Within r²SCAN on r²SCAN+rVV10 geometries, a free-standing (110) film of 7 cation layers cut from monoclinic (P21/c) HfO2 (bare) (remark: not checked against measurements) is found to have a specific surface energy (mean of both faces) of 1.84 J/m², an E − E(bulk monoclinic P21/c) of 623.1 meV per cation and a vacuum-level difference ΔE_vac between the two sides (absolute value) of 0.06 eV.